According to DFT (r2SCAN), the radium aluminum hydride RaAlH₅ (Pna2₁) has a computed E_g^dir of 3.55 eV and a bandgap calculated with spin–orbit coupling (SOC) of 3.31 eV.

At the hybrid DFT (HSE06) level, RbFe2F6 (Pnma) shows a computed E_g^dir of 1.49 eV.

At the r2SCAN+U+rVV10 level, TiOBr (Pmmn) shows a mean combined spin moment of each Ti atom and the polarization it induces of 1 Bohr magnetons.

At the r2SCAN+U level, Ca₂NiSbO₆ (P1̄) shows an average net Bader charge per Ca atom of 1.61 e, an average net Bader charge per Ni atom of 1.51 e, an average net Bader charge per Sb atom of 3.02 e and an average net Bader charge per O atom of -1.29 e.

At the r2SCAN+rVV10 level, GaGeSbSe (P3m1) shows a mean atomic volume of 27.3 Å³/atom.

At the hybrid DFT (HSE06) level, ZnIrSbO₆ (P4₂nm) shows a computed E_g^dir of 1.85 eV.

At the DFT (r2SCAN) level, intermetallic Y₃Ga₁₁ (Immm) shows a ρλ along the worst axis of 21.6 ×10⁻¹⁶ Ω m².

At the DFT (r2SCAN) level, the strontium silver gallium sulfide SrAg₂GaS₄ (I4̄2m) shows a computed band gap of 0.00 eV.

At the r2SCAN+U level, the silver manganese fluoride Ag₃MnF₈ (R3̄) shows a modulus of elasticity in shear of 13.0 GPa, an elastic modulus of 36.6 GPa, a Poisson's ratio σ of 0.41, a density of 5.45 g/cc, an inverse volume compressibility of 63.7 GPa and a universal anisotropic index of 3.0.

At the DFT (r2SCAN) level, the bismuth zinc tantalum oxide Bi₃Zn₂Ta₃O₁₄ (R3̄m) shows a formation energy of -2.22 eV atom⁻¹.

At the DFT (r2SCAN) level, the lanthanum rhodium zinc arsenide La₂Rh₄ZnAs₃ (P4̄m2) shows an average net Bader charge per La atom of 1.59 e, an average net Bader charge per Rh atom of -0.58 e, an average net Bader charge per Zn atom of 0.28 e and an average net Bader charge per As atom of -0.38 e.

At the DFT (r2SCAN) level, intermetallic Ca₂AgAu₃Al₄ (P4̄m2) shows a bandwidth of hyperbolic dispersion of 0.00 eV and a mean ε2 over 800–2500 nm (interband only, no Drude term) of 45.

According to r2SCAN+rVV10, C₄H₁₄Cl₂N₂OV (C2/c) has an average net Bader charge per N atom of -1.14 e, an average net Bader charge per H atom of 0.10 e, an average net Bader charge per V atom of 1.93 e, an average net Bader charge per C atom of 0.29 e, an average net Bader charge per O atom of -0.84 e and an average net Bader charge per Cl atom of -0.67 e.

According to hybrid DFT (HSE06), the calcium nickel oxide CaNi₂O₄ (Cmcm) has a computed band gap of 0.00 eV.

According to DFT (r2SCAN), sillenite-type Bi₁₂AlO₂₀ has a D(E_F) of 0.38 per eV per atom.

According to r2SCAN + spin-orbit coupling, Ca4AsBr5 (C2/m) has a spin splitting ΔE_VB of 0.00 meV, a linear spin-splitting coefficient for holes of 0.00 eV Å, a conduction-band spin splitting of 0.00 meV and a conduction-band spin-splitting coefficient α of 0.00 eV Å.